First-principles data

When the reaction Si-N + HF → Si-F + H-N of one molecule with one Si-N bond in Si40O40N18C10H14 model of amorphous SiOCN with 11 at.% hydrogen (at one 1.75 Å bond picked for a low product, with the attacked Si bonded to 2 O and 2 N, and the leaving N to 3 Si at angles of 125° and 126° to the bond, with the molecule beside it, before it reacts) is calculated with r2SCAN+rVV10 (remark: the glass is a bond-switching model), the q_Bader(attacked Si) is 3.17 e, the Bader charge on the leaving N atom is -2.26 e, the Bader charge on the F atom of the molecule is -0.78 e and the Bader charge of the transferred hydrogen is 0.71 e.
We ran r2SCAN+rVV10 on the reaction Si-N + H2O → Si-OH + H-N of one molecule with one Si-N bond in hydrogenated amorphous silicon carbonitride (SiCN:H) with 39% H (modelled as Si36N22C28H54) (at one 1.77 Å bond picked for a low transition state, with the attacked Si bonded to 2 N and 2 C, and the leaving N to 1 H and 2 Si at angles of 116° and 118° to the bond, in the product) (remark: the glass is a bond-switching model) and found that its q_Bader(attacked Si) is 2.96 e, its Bader charge on the leaving N atom is -1.65 e, its Bader charge on the O atom of the molecule is -1.47 e and its Bader charge of the transferred hydrogen is 0.45 e.
We ran r2SCAN+rVV10 on the reaction Si-N + H2O → Si-OH + H-N of one molecule with one Si-N bond in Si2N2O in the amorphous state (at one 1.75 Å bond picked as typical, with the attacked Si bonded to 1 O and 3 N, and the leaving N to 3 Si at angles of 87° and 134° to the bond, before the molecule comes) (remark: a learned potential made the glass) and found that its q_Bader(attacked Si) is 3.13 e and its Bader charge on the leaving N atom is -2.26 e.
We ran r2SCAN+rVV10 on the reaction Si-O + H2 → Si-H + H-O of one molecule with one Si-O bond in porous organosilica glass (SiCOH) with Me/Si = 2/3 (simulation cell: Si27C18O45H54) (at one 1.62 Å bond picked as typical, with the attacked Si bonded to 3 O and 1 C, and the leaving O to 2 Si at an angle of 139° to the bond, at the transition state) (remark: the glass is a bond-switching model) and found that its q_Bader(attacked Si) is 3.07 e, its Bader charge on the leaving O atom is -1.54 e, its partial charge (Bader) on the attacking H of the molecule is -0.64 e and its Bader charge of the transferred hydrogen is 0.60 e.
When the reaction Si-H + HCl → Si-Cl + H2 of one molecule with one Si-H bond in amorphous SiC:H with a hydrogen content of 42 at.% (simulation cell Si40C44H60) (at one 1.48 Å bond picked as typical, with the attacked Si bonded to H at 1.48, C at 1.85, C at 1.87 and C at 1.89 Å, and the leaving H to 1 Si, at the transition state) is calculated with r2SCAN+rVV10 (remark: the glass is a bond-switching model), the q_Bader(attacked Si) is 2.70 e, the Bader charge on the leaving H atom is -0.28 e, the Bader charge on the Cl atom of the molecule is -0.64 e and the Bader charge of the transferred hydrogen is 0.14 e.
We ran r2SCAN+rVV10 on the reaction Si-O + CH3OH → Si-OCH3 + H-O of one molecule with one Si-O bond in SiO2 in the amorphous state (at one 1.63 Å bond picked for a low transition state, with the attacked Si bonded to 4 O, and the leaving O to 2 Si at an angle of 125° to the bond, at the transition state) (remark: a learned potential made the glass) and found that its q_Bader(attacked Si) is 3.26 e, its Bader charge on the leaving O atom is -1.55 e, its Bader charge on the O atom of the molecule is -1.34 e and its Bader charge of the transferred hydrogen is 0.66 e.
We ran r2SCAN+rVV10 on the reaction Si-F + HBr → Si-Br + HF of one molecule with one Si-F bond in 7 at.% F-doped silica glass (SiOF) modeled as Si36F8O68 (at one 1.58 Å bond picked as typical, with the attacked Si bonded to F at 1.58, O at 1.60, O at 1.62 and O at 1.62 Å, and the leaving F to 1 Si, with the molecule beside it, before it reacts) (remark: the glass is a bond-switching model) and found that its q_Bader(attacked Si) is 3.28 e, its Bader charge on the leaving F atom is -0.85 e, its Bader charge on the Br atom of the molecule is -0.12 e and its Bader charge of the transferred hydrogen is 0.15 e.
When the reaction Si-OH + H2O → Si-OH + H2O of one molecule with one Si-OH bond in amorphous SiO2 (OH/Si = 1/6, modeled as Si36O75H6) (at one 1.6 Å bond picked as typical, with the attacked Si bonded to 4 O, and the leaving O to 1 H and 1 Si at an angle of 126° to the bond, at the transition state) is calculated with r2SCAN+rVV10 (remark: the glass is a bond-switching model), the q_Bader(attacked Si) is 3.27 e, the Bader charge on the leaving O atom is -1.40 e, the Bader charge on the O atom of the molecule is -1.39 e and the Bader charge of the transferred hydrogen is 0.66 e.
We ran r2SCAN+rVV10 on the reaction Si-CH3 + H2O → Si-OH + CH4 of one molecule with one Si-CH3 bond in organosilica glass (SiCOH) with equimolar CH3 and Si (model composition Si22C22O33H66) (at one 1.84 Å bond picked as typical, with the attacked Si bonded to 3 O and 1 C, and the leaving C to 3 H and 1 Si at angles of 109°, 112° and 112° to the bond, before the molecule comes) (remark: the glass is a bond-switching model) and found that its q_Bader(attacked Si) is 3.15 e and its Bader charge on the leaving C atom is -0.77 e.
We ran r2SCAN+rVV10 on the reaction Si-CH3 + NH3 → Si-NH2 + CH4 of one molecule with one Si-CH3 bond in methyl-terminated OSG (SiCOH) with Me/Si ≈ 0.33 (Si30C10O55H30 cell) (at one 1.83 Å bond picked as typical, with the attacked Si bonded to 3 O and 1 C, and the leaving C to 3 H and 1 Si at angles of 108°, 112° and 113° to the bond, before the molecule comes) (remark: the glass is a bond-switching model) and found that its q_Bader(attacked Si) is 3.15 e and its Bader charge on the leaving C atom is -0.74 e.